Computed values

* tetragonal IrNiSn$_{4}$ (space group #123), (101) face, 3.6 Å film: r2SCAN (remark: doubtful) density of states within about 0.2 eV of the Fermi energy 0.631 states/eV per atom
* Mg6RhAg (space group I4/mmm), (100) surface, 9.1 Å film: sX-LDA computed band-gap energy 0.00 eV
* monoclinic MnCu$_{2}$Zn$_{6}$ (space group #12): PET-OMat-S (machine-learned potential) (remark: not the ground state) atomic volume 13.8 Å3/atom
* KNaCdSnS4 (space group I-4): SCAN+rVV10 computed minimum direct band gap 2.433 eV
* Zn$_{2}$Ge$_{3}$O$_{8}$, (100)-oriented slab, about 10 Å thick (on the ordered crystal's own axes), with Cd for the outermost Zn: PBEsol E$_{vac}$ − E$_{CBM}$ 3.10 eV
* tetragonal TiW$_{2}$Mn (space group #129): PBEsol atomic volume 14.3 Å3/atom
* hexagonal Sc$_{10}$Sn$_{3}$Sb$_{3}$ (space group #189), neutral Sn vacancy (V$_{\mathrm{Sn}}$), 32-atom cell, from the pure elements: r2SCAN ΔE$_{f}$ 3.59 eV
* hexagonal SnGe (space group #187): SOGGA computed HOMO-LUMO gap 0.000 eV
* monoclinic MnPt$_{6}$Ni$_{5}$ (space group #10), (001) face, 12.9 Å film: r2SCAN net magnetic moment μ 0.88 μ_B/atom
* monoclinic SrW$_{2}$O$_{6}$ (space group #12), (010) face, 4.4 Å film: PBEsol ionization potential (IP) 6.38 eV
* Nb3S4 (space group P63/m), Zr substituting for Nb, 1 in 12: r2SCAN density of states within about 0.4 eV of the Fermi energy 0.337 states/eV per atom
* hexagonal WAl$_{5}$ (space group #182), Na replacing W (Na$_{\mathrm{W}}$), 1 in 8: PBEsol substitutional energy 3.02 eV
* tetragonal CsCl$_{2}$ (space group #139), Ba replacing Cs (Ba$_{\mathrm{Cs}}$), 1 in 10: MACE-MPA-0+D3(BJ) (machine-learned potential) (remark: doubtful: the cell's symmetry or starting geometry may have kept it from a lower structure) substitutional energy -3.15 eV
* TiRh3 (space group Pm-3m), Mo substituting for Ti, 1 in 8: optPBE-vdW density of states within about 0.4 eV of the Fermi energy 0.863 states/eV per atom
* orthorhombic Rb$_{2}$PdO$_{2}$ (space group #71): r2SCAN+D3(BJ)-ATM CBM effective mass 2.01 m_0
* Y3Rh2AgIn3 (space group P-62m): HSE06 ΔE$_{f}$ -0.78 eV atom⁻¹
* monoclinic NiAgZn$_{4}$ (space group #12), (100) face, 4.3 Å film: r2SCAN density of states within about 0.2 eV of the Fermi energy 0.526 states/eV per atom
* tetragonal Sc$_{5}$Pd$_{4}$Zn (space group #123), (110) face, 6.9 Å film: optPBE-vdW (remark: doubtful: it includes the strain energy of another functional's geometry) surface energy per unit area 1.31 J/m^2
* monoclinic TaSiC$_{2}$ (space group #8): r2SCAN ΔE$_{f}$ -0.07 eV atom⁻¹
* α-cristobalite SiO2 (space group P41212), Nb substituting for Si, 6.25% Nb: r2SCAN net spin magnetisation per cell 1 μB, maximum local spin moment 0.510 μB
* monoclinic ScTl$_{2}$BiS$_{4}$ (space group #10), Cd replacing Bi (Cd$_{\mathrm{Bi}}$), 1 in 4: HSE06 (remark: doubtful: it includes the strain energy of another functional's geometry) substitutional energy 0.49 eV
* tetragonal MnPd$_{14}$Ga (space group #123), neutral N interstitial defect (N$_{\mathrm{i}}$), 32-atom cell, from the pure elements: HSE06 (remark: doubtful: it includes the strain energy of another functional's geometry) ΔE$_{f}$ 2.13 eV
* triclinic ZnMnSiO$_{5}$ (space group #2), neutral Si vacancy (V$_{\mathrm{Si}}$), 32-atom cell: HSE06 (remark: not the ground state; doubtful) computed maximum gap around the Fermi energy 1.234 eV, computed HOMO-LUMO gap 1.234 eV, net spin magnetisation per cell 8 μB, maximum local spin moment 2.559 μB
* monoclinic SrY$_{2}$Ag$_{2}$Al$_{7}$ (space group #12), neutral native Sr interstitial (Sr$_{\mathrm{i}}$), 36-atom cell, from the pure elements: r2SCAN+SOC (remark: doubtful: it includes the strain energy of another functional's geometry) ΔE$_{f}$ 4.44 eV
* V4Ru3Co (space group P4/mmm): PBEsol+DMFT maximum PM-phase persistent d-shell moment 0.854 μB, highest instantaneous on-site magnetic moment of the d electrons 1.919 μB, mass enhancement m*/m 1.812
* monoclinic TaNb$_{3}$P$_{4}$ (space group #8): WC computed HOMO-LUMO gap 0.000 eV
* Hf2TaGe2 (space group P4/mbm), (101) surface, 9.8 Å film: optB86b-vdW workfunction 4.09 eV
* monoclinic Ag$_{2}$ZnF$_{5}$ (space group #9), Cd replacing Zn (Cd$_{\mathrm{Zn}}$), 1 in 4: PBEsol substitutional energy 0.29 eV
* tetragonal PtNi$_{2}$Ga (space group #119), neutral antisite Pt on the Ni sublattice (Pt$_{\mathrm{Ni}}$) (site 2 of 2), 32-atom cell: r2SCAN+rVV10 density of states within about 0.4 eV of the Fermi energy 1.097 states/eV per atom
* tetragonal CaYSe$_{2}$F (space group #129): HSE06 computed band-gap energy 0.52 eV
* orthorhombic Fe$_{3}$B$_{4}$ (space group #71): PET-OMat-S (machine-learned potential) arithmetic mean of the Voigt and Reuss shear moduli 125.3 GPa, modulus of elasticity (Hill average) 326.3 GPa, ν$_{VRH}$ 0.302, longitudinal acoustic velocity (polycrystalline average) 8.213 km s⁻¹, shear sound speed (polycrystalline) 4.374 km s⁻¹, θ$_{D}$^el 738.9 K
* Co4Cu3PtNi6 (space group P1): r2SCAN atomic volume 11.2 Å3/atom